Formula  Space group  Case  Method  Remark  Result
L10 AuCu  P4/mmm  -1% biaxial strain in the (001) plane  LDA  doubtful  average v_F 10.49 10⁵ m/s; strain energy E_s 1.497 meV per atom
Ni2ZnGe  Fm-3m  -  revPBE  -  mean atomic volume 13 Å^3/atom
MgZnO2  #166  under uniaxial strain of +1.2% in the [0001] direction  PBE  -  mean atomic volume 10 Å^3/atom
CdSn3O4  Cm  -  GW (G0W0@PBE)  -  calculated energy band gap 1.2 eV